DFT results

When a sheet of Ni2Se3S (C2/m) (2 layers) is calculated with HSE06+D3(BJ), the calculated band gap is 0.00 eV.
We ran MS2 on HfNbO6Pb2 (I4mm) and found that its density of states within about 0.4 eV of the Fermi level is 0.394 states/eV per atom.
We ran r2SCAN on O4SbSc (P21/c) and found that its calculated band gap is 2.90 eV.
We ran HSE06 on a Bi substitutional on Si (Bi_Si) (next to 1 Ge and 3 Si) in ordered Si0.5Ge0.5 (P21/m) (1-in-16 replacement) and found that its calculated widest gap near the Fermi level is 0.725 eV and its calculated gap between filled and empty levels is 0.000 eV. As measured, Si0.5Ge0.5 (alloy, amorphous) has an optical gap of 1.45 eV (film, hydrogenated a-Si,Ge:H, about 50 at.% Ge, glow discharge, Tauc plot).
We ran PET-OMat-S (machine-learned potential) on FeCo6Ni5 (Immm) and found that its formation energy is 0.00 eV per atom.
When LaMoO4 (C2/c) is calculated with PBEsol+DMFT, the largest lasting moment of a d shell in the paramagnet is 0.858 μB, the largest instantaneous moment of a d shell is 1.644 μB and the mass enhancement of the quasiparticles is 3.479.
When a (10-11)-oriented CHf2N4 surface (P-3m1) (8.5 Å thick) is calculated with rMS-RPBEl, the calculated smallest direct gap is 3.104 eV.
When a (11-20)-oriented C3W4 surface (R-3m) (6.0 Å thick) is calculated with PET-OMat-S (machine-learned potential), the surface energy is 2.26 J/m².
We ran HSE06 on Cd3Zn5S2Te6 (Cm) and found that its calculated widest gap near the Fermi level is 1.242 eV and its calculated gap between filled and empty levels is 1.242 eV.
We ran BEEF-vdW on a neutral Nb vacancy (V_Nb) (site 1 of 2) in ordered Ta0.2Nb0.8C (R-3m) (40-atom simulation cell) and found that its density of states within about 0.4 eV of the Fermi level is 0.326 states/eV per atom.
When BaCaO6SrTa (Cm) is calculated with r2SCAN, the formation energy is -3.07 eV per atom.
When Au8Ca3Si3 (P-1) is calculated with r2SCAN, the density of states within about 0.4 eV of the Fermi level is 0.342 states/eV per atom.